Simulation summary

crystal; case; functional; remark; core-level Si 2p binding-energy shift (relative to the mean line inside the Si without the defect) [eV]
SiO2 on Si(110); "Si atom (bonded to 2 O at 1.64 to 1.67 Å and 2 Si at 2.33 to 2.38 Å; 2.4 Å from the defect's centre; 0.8 Å into the Si from the interface) at a Si vacancy (charge -1; spin moment 1 μB; 1.0 Å into the Si from the interface) in a stack"; r2SCAN ΔSCF on HSE06 geometries; "atoms' shifts narrowly missed their lab check; one small model of the interface; the mean of any spin-split line; the frozen core made Si's shifts 12% too large in test molecules"; 1.39